compound, space group, system, theory, magnetic moment per atom [μB per atom], measured
olivine CoPO4, -, -, PBE+U, 0.00, -
tetragonal La2MnVO6, "P4/mmm, tetragonal", -, rSCAN, 0.60, -
B2 CoFe, "Pm-3m, cubic", +0.8% [001] uniaxial strain, LDA, 2.13, "unstrained CoFe (CuZn type, Pm-3m): saturation moment per atom = 2.35 μB (0 K, ordered state)"
CuZn3O4, P3m1, -, PBEsol, 0.04, -